Simulation summary

a-HfO2, initially bare, with O swapped for 2 F at 10.0 nm⁻², recoil ejection of HfF from the surface, 21.07 eV recoil along the outward surface normal applied to HfF as a unit, bridging ligands included, 5 Hf-O, 2 Hf-F and 1 F-Hf surface bonds, Hf 3.97 Å beneath the topmost atom, 1.19 nm² supercell, T = 0 K, single MD trajectory, fragment taken as the kicked atoms with any ligands carried along, less any that detached
functional: r2SCAN molecular dynamics
remark: may be off, as the trajectory didn't conserve energy well; a learned potential made the glass
sphere-projected magnetic moment of the leaving fragment at 109.79 fs: 0.00 μB
sphere-projected magnetic moment of the leaving fragment at 130.51 fs: 0.00 μB
sphere-projected magnetic moment of the leaving fragment at 154.87 fs: 0.00 μB
sphere-projected magnetic moment of the leaving fragment at 191.81 fs: 0.00 μB
sphere-projected magnetic moment of the leaving fragment at 239.66 fs: 0.00 μB
sphere-projected magnetic moment of the leaving fragment at 298.92 fs: 0.00 μB